We ran r2SCAN+rVV10 on the reaction Hf(NMe2)4 → HfC8H24N4(H)* (in which the surface's O-H bond parts, with what it took from the surface in brackets; Hf(NMe2)4 = tetrakis(dimethylamido)hafnium) at a full inhibitor layer of pivalic acid (bound by tBuCOOH + OH* → C5H9O2* + H2O; 3.3 per nm²), less one molecule per cell, on amorphous HfO2 surface with an OH density of 6.7 nm⁻² (1.19 nm² cell) (remark: an unconfirmed saddle; one patch of a glass that a learned potential made) and found that its reacting N–H bond distance at the saddle point is 1.35 Å and its reacting O–H bond distance at the saddle point is 1.21 Å.